First-principles data

Task: estimate the PBE0-D3(BJ)//ωB97X-D3(BJ) result for gaseous GaBr3(NHMe2) (name: tribromo(dimethylamine)gallium) (remark: not checked against measurements).
Answer: vertical ionization potential 9.51 eV, adiabatic IE 9.12 eV, electron affinity E(optimized neutral) − E(optimized anion) 0.94 eV and vertical electron detachment energy of the anion 2.43 eV

Q: What does harmonic transition-state theory on RPBE//rev-vdW-DF2 give for CH<sub>3</sub>NCH(a) → CH<sub>3</sub>N(a) + CH(a) at the Al-terminated RuAl(100) surface?
A: The log10 of the forward rate constant in s⁻¹ at 200 °C is -3.3, the log10 of the forward rate constant in s⁻¹ at 300 °C is -0.3, the log10 of the forward rate constant in s⁻¹ at 400 °C is 1.8 and the lg(k<sub>rev</sub>/s⁻¹) at 300 °C, site-normalised, unit coverages is 6.5.

Q: What does HSE06-D3(BJ)//r2SCAN+rVV10 give for the reaction N-H* + Si2Cl6 → N-Si(SiCl3)Cl2* + HCl (first ligand exchange; SiCl3 = trichlorosilyl) on Si(100)-(2×1), with one NH2 and one H on each dimer, and every NH2 on the same side of the row (1.18 nm² cell) (remark: its k-points omit Γ, so the gap may be too wide)?
A: The E<sub>LUMO</sub> − E<sub>vac</sub> of the slab after reaction, with any gaseous byproduct removed is -3.27 eV.

Q: What does DFT-r2SCAN give for an O atom (bonded to 1 In, 1 Ga and 2 Zn; 3.22 Å from the defect) at interstitial H (charge -1; as H on metal; nearest metals Zn at 1.7 Å, In at 1.8 Å, Zn at 2.6 Å, Ga at 3.2 Å and Zn at 3.2 Å) in amorphous In-Ga-Zn oxide (In:Ga:Zn = 1:1:4) (remark: not checked against measurements; a learned potential made the glass; usually not the lowest form at this charge; without the cell's charged background, about 0.2 eV higher per unit of positive charge; with the core hole its sign may differ)?
A: The initial-state ΔBE(O 1s) vs. the O mean in the defect-free film is 0.50 eV and the O 1s BE shift (initial state only, same atom, defective minus pristine) is 0.13 eV.

Task: estimate the HSE06-D3(BJ)//r2SCAN+rVV10 result for the etch step (*O)2SiF2 + MeOH(g) → (*O)SiF2(OCH3) + *OH (MeOH breaking the Si-O back bond) on α-quartz SiO2(0001) with 9.7 geminal silanols per nm² (1.44 nm² cell).
Answer: calculated electronic gap of the starting thin slab model, counting surface states 7.41 eV, E<sub>HOMO</sub> − E<sub>vac</sub> of the slab before reaction -9.10 eV, vacuum-aligned LUMO level of the starting slab -1.69 eV, calculated thin-slab bandgap (transition state, surface states included) 7.49 eV and calculated HOMO–LUMO gap of the thin slab with the reaction products adsorbed, including surface states 7.48 eV

Q: What does r2SCAN+rVV10 give for an isolated slab with 6 metal-atom layers built from bulk ferroelectric Pca21 ZrO<sub>2</sub> in the (001) orientation (c as the polar axis, biaxial strain of +1.5%, OH⁻/H⁺ adsorbed on the positive/negative polar surfaces, 1 each per 27 Å²) (remark: not checked against measurements)?
A: The layer-resolved ECoN, cation layer 1 from the positive (P+) polar surface is 5.5, the layer-resolved ECoN, cation layer 2 from the positive (P+) polar surface is 6.8, the layer-resolved ECoN, cation layer 3 from the positive (P+) polar surface is 6.7, the layer-resolved ECoN, cation layer 4 from the positive (P+) polar surface is 6.8, the layer-resolved ECoN, cation layer 5 from the positive (P+) polar surface is 6.5 and the layer-resolved ECoN, cation layer 6 from the positive (P+) polar surface is 5.6.

Task: estimate the r2SCAN+rVV10//rev-vdW-DF2 result for c-C(CH<sub>3</sub>)CH<sub>2</sub>CH<sub>2</sub>CH<sub>2</sub>CH/Ru(0001) (remark: the same calculation in rev-vdW-DF2 missed its lab check).
Answer: surface binding energy of the adsorbate, E<sub>b</sub> (negative if bound) -1.89 eV and formation energy referenced to gas-phase CH<sub>4</sub> and H<sub>2</sub> 4.05 eV

Task: estimate the r2SCAN+rVV10 result for SF<sub>6</sub> over fluorinated m-HfO<sub>2</sub>(001) (7.6 F_br per nm²) (intact molecule, surface coverage 0.95 nm^-2) (remark: one of several forms of this termination; the surface is metastable, as it has a lower form).
Answer: slab deformation energy 0.03 eV, E<sub>def</sub>(adsorbate) 0.03 eV, interaction energy of the strained adsorbate and surface in the distortion/interaction analysis -0.49 eV and nonlocal vdW term of the adsorption energy -0.28 eV